Computed values

Q: What does HSE06 with spin–orbit coupling give for hole transport in tetragonal Cu2InAlTe4 in I-4?
A: The maximum PF/τ at room temperature is 5.5 ×10¹⁰ W/(m K² s), the maximum PF/τ at 600 K is 18 ×10¹⁰ W/(m K² s) and the maximum PF/τ at 900 K is 35 ×10¹⁰ W/(m K² s).

Task: estimate the HSE06 with spin–orbit coupling result for holes in SrCaB5O9Cl·H2O in P1.
Answer: maximum PF/τ at room temperature 9.8 ×10¹⁰ W/(m K² s), maximum PF/τ at 600 K 11 ×10¹⁰ W/(m K² s) and maximum PF/τ at 900 K 10 ×10¹⁰ W/(m K² s)

Task: estimate the r2SCAN with spin–orbit coupling result for negative charge carriers (e⁻) in monoclinic Cu2CdGeSeS3 in Cm (remark: The undoped crystal's own electrons and holes change the coefficient by 10 μV/K or more up to 10¹⁸ per cm³ at 900 K, and the second set's often at heavier doping and lower temperature too. Those values hang on the gap, and on giving electrons and holes the same relaxation time. r2SCAN usually makes a gap too narrow. HSE06 gives these bands a gap of 1.40 eV).
Answer: maximum PF/τ at room temperature 2.1 ×10¹⁰ W/(m K² s), maximum PF/τ at 600 K 8.2 ×10¹⁰ W/(m K² s) and maximum PF/τ at 900 K 17 ×10¹⁰ W/(m K² s)

Task: estimate the r2SCAN with spin–orbit coupling result for holes in Cu3NbTe3Se in R3m (remark: The undoped crystal's own electrons and holes change the coefficient by 10 μV/K or more up to 10¹⁸ per cm³ at 900 K, and the second set's often at heavier doping and lower temperature too. Those values hang on the gap, and on giving electrons and holes the same relaxation time. r2SCAN usually makes a gap too narrow. HSE06 gives these bands a gap of 1.40 eV).
Answer: maximum PF/τ at room temperature 6.8 ×10¹⁰ W/(m K² s), maximum PF/τ at 600 K 21 ×10¹⁰ W/(m K² s) and maximum PF/τ at 900 K 35 ×10¹⁰ W/(m K² s)

Q: What does HSE06 with spin–orbit coupling give for hole transport in cubic AgF in Pm-3m?
A: The maximum PF/τ at room temperature is 26 ×10¹⁰ W/(m K² s), the maximum PF/τ at 600 K is 60 ×10¹⁰ W/(m K² s) and the maximum PF/τ at 900 K is 84 ×10¹⁰ W/(m K² s).

Task: estimate the HSE06 with spin–orbit coupling result for negative charge carriers (e⁻) in hexagonal La2Zn6Ge3 in P-62m.
Answer: maximum PF/τ at room temperature 7.3 ×10¹⁰ W/(m K² s), maximum PF/τ at 600 K 16 ×10¹⁰ W/(m K² s) and maximum PF/τ at 900 K 21 ×10¹⁰ W/(m K² s)

Task: estimate the HSE06 with spin–orbit coupling result for electrons in CuScZrSe4 in Imma.
Answer: maximum PF/τ at room temperature 4.1 ×10¹⁰ W/(m K² s), maximum PF/τ at 600 K 15 ×10¹⁰ W/(m K² s) and maximum PF/τ at 900 K 30 ×10¹⁰ W/(m K² s)

Q: What does HSE06 with spin–orbit coupling give for negative charge carriers (e⁻) in tetragonal Li2PdF6 in P42/mnm?
A: The maximum PF/τ at room temperature is 46 ×10¹⁰ W/(m K² s), the maximum PF/τ at 600 K is 50 ×10¹⁰ W/(m K² s) and the maximum PF/τ at 900 K is 45 ×10¹⁰ W/(m K² s).

Q: What does HSE06 with spin–orbit coupling give for negative charge carriers (e⁻) in Ca(OH)2-II?
A: The maximum PF/τ at room temperature is 2.9 ×10¹⁰ W/(m K² s), the maximum PF/τ at 600 K is 8.0 ×10¹⁰ W/(m K² s) and the maximum PF/τ at 900 K is 14 ×10¹⁰ W/(m K² s).

Q: What does HSE06 with spin–orbit coupling give for hole transport in tetragonal Zr2RuPdSb2 in I-42d?
A: The maximum PF/τ at room temperature is 22 ×10¹⁰ W/(m K² s), the maximum PF/τ at 600 K is 61 ×10¹⁰ W/(m K² s) and the maximum PF/τ at 900 K is 90 ×10¹⁰ W/(m K² s).

Task: estimate the r2SCAN with spin–orbit coupling result for electrons in Ag2ZnSiSe4 in I-4.
Answer: maximum PF/τ at room temperature 1.5 ×10¹⁰ W/(m K² s), maximum PF/τ at 600 K 4.0 ×10¹⁰ W/(m K² s) and maximum PF/τ at 900 K 7.2 ×10¹⁰ W/(m K² s)

Task: estimate the HSE06 with spin–orbit coupling result for electrons in Cu2MgSiSe4 in Pmn21.
Answer: maximum PF/τ at room temperature 5.5 ×10¹⁰ W/(m K² s), maximum PF/τ at 600 K 19 ×10¹⁰ W/(m K² s) and maximum PF/τ at 900 K 32 ×10¹⁰ W/(m K² s)